| formula | symmetry | case | functional | result | lab value |
|---|---|---|---|---|---|
| orthorhombic Cs2LiMnO4 | Cmc21 | - | r²SCAN+U | energy to give off O2 4.13 eV per molecule; mass that the first step gives off as O2 1.6 % | - |
| CaPt(CN)2 | C2/m | - | r²SCAN | formation energy -0.45 eV/atom | - |
| tetragonal Bi2OSr4 | I4mm | - | HSE06 with spin-orbit coupling | excess of the least direct gap over the band gap by HSE06 with spin-orbit coupling 0.17 eV; narrowing of HSE06's band gap by spin-orbit coupling 0.56 eV | - |
| tetragonal Sc2Si2Y | P42/mnm | - | r²SCAN | volume 20.9 Å³/atom | - |
| hexagonal As3Ba5H | P63/mcm | - | r²SCAN+rVV10 | formation energy -1.27 eV/atom | - |
| AlZrF7 | Imma | - | GGA-PBE | formation energy -3.56 eV/atom | - |
| tetragonal radium difluoride (RaF2) | P4/nmm | - | r²SCAN0 | calculated least direct gap 9.16 eV; density 7.47 g/cm³; energy above competing phases 56 meV/atom | RaF2 (cubic, Fm-3m): density 6.7 g/cm³ (298 K) |
| orthorhombic InNaSn2 | P212121 | - | mBJ | calculated band gap in mBJ 0.49 eV | - |
| TiF4 | P21/m | no spin | r²SCAN+rVV10 | bulk modulus 30 GPa | - |
| orthorhombic Cu3La4MoO12 | Pmmn | - | r²SCAN | density 5.75 g/cm³; energy above competing phases 26 meV/atom; cohesive energy 5.92 eV/atom | - |
| hexagonal CaCo2Fe3 | P6/mmm | - | r²SCAN | density 6.10 g/cm³; cohesive energy 4.17 eV/atom; states at Fermi level 0.497 per eV per atom | - |
| triclinic BeHAsO4·H2O | P1 | - | r²SCAN+rVV10 | formation energy -1.55 eV/atom | - |
| rhombohedral ErInNa2Te4 | R-3m | - | optB86b-vdW | volume 30.4 Å³/atom | - |
| Na3Ba2NbN4 | C2/c | - | r²SCANh | net magnetic moment 0.00 μB/atom | - |
| tetragonal As2LiMnZn | I-4 | - | r²SCAN | density 4.69 g/cm³; energy above competing phases 138 meV/atom; cohesive energy 2.82 eV/atom; states at Fermi level 0.18 per eV per atom | - |
| NaCaGaN2 | P2/m | - | r²SCAN+rVV10 | volume 13.3 Å³/atom | - |